Calculated properties

Within HSE, Mg on Al's site next to a vacancy of N in wurtzite AlN in P63mc (charge +1, spin 1/2, about Cs symmetry, nucleus: Al with 4 N at 1.84 to 1.90 Å, 3.16 Å from the atom with the most spin) (remark: the isotropic part lacks core polarization) is found to have an isotropic hyperfine parameter a for ²⁷Al of 6.05 MHz and a b(²⁷Al) = (A_∥ − A_iso)/2 of 0.36 MHz.